Calculated properties

According to DFT-r2SCAN, Na4FeO3 in Cc has a largest altermagnetic splitting of 0.23 eV, a mean altermagnetic splitting of 0.038 eV and a lead of the best altermagnetic order over the best other of -0.1 meV per magnetic atom.

According to DFT-r2SCAN, Cu2PdO3 in Ama2 has a largest altermagnetic splitting of 0.23 eV, a mean altermagnetic splitting of 0.027 eV and a lead of the best altermagnetic order over the best other of 12.4 meV per magnetic atom.

According to DFT-r2SCAN, NaCuMnTe2 in Fdd2 has a largest altermagnetic splitting of 0.33 eV, a mean altermagnetic splitting of 0.074 eV and a lead of the best altermagnetic order over the best other of 18.4 meV per magnetic atom.

According to DFT-r2SCAN, RuOF3 in C2 has a largest altermagnetic splitting of 0.19 eV, a mean altermagnetic splitting of 0.055 eV and a lead of the best altermagnetic order over the best other of 4.4 meV per magnetic atom.

At the r2SCAN+U+rVV10 level, Mn2CrI6 in Pnnm shows a largest altermagnetic splitting of 0.38 eV, a mean altermagnetic splitting of 0.051 eV and a lead of the best altermagnetic order over the best other of 5.0 meV per magnetic atom.

According to DFT-r2SCAN, orthorhombic YFO in Pnma has a largest altermagnetic splitting of 0.08 eV, a mean altermagnetic splitting of 0.017 eV and a lead of the best altermagnetic order over the best other of 35.8 meV per magnetic atom.

According to DFT-r2SCAN, CuMnWS4 in P-42c has a largest altermagnetic splitting of 0.56 eV, a mean altermagnetic splitting of 0.154 eV and a lead of the best altermagnetic order over the best other of 5.1 meV per magnetic atom.

At the r2SCAN+U level, Li2FeAlO4 in C2221 shows a largest altermagnetic splitting of 0.15 eV, a mean altermagnetic splitting of 0.017 eV and a lead of the best altermagnetic order over the best other of 1.6 meV per magnetic atom.

According to r2SCAN+rVV10, CsReCl4 in I4/mcm has a largest altermagnetic splitting of 0.12 eV, a mean altermagnetic splitting of 0.027 eV and a lead of the best altermagnetic order over the best other of 0.5 meV per magnetic atom.

According to r2SCAN+U, FeMo2O4 in I41/amd has a largest altermagnetic splitting of 0.39 eV, a mean altermagnetic splitting of 0.037 eV and a lead of the best altermagnetic order over the best other of 145.1 meV per magnetic atom.

According to DFT-r2SCAN, ordered Na0.5Li0.5OsO3 in Pc has a largest altermagnetic splitting of 0.19 eV, a mean altermagnetic splitting of 0.040 eV and a lead of the best altermagnetic order over the best other of 50.2 meV per magnetic atom.

According to DFT-r2SCAN, LiCuMnS2 in P4222 has a largest altermagnetic splitting of 0.30 eV, a mean altermagnetic splitting of 0.040 eV and a lead of the best altermagnetic order over the best other of 1.9 meV per magnetic atom.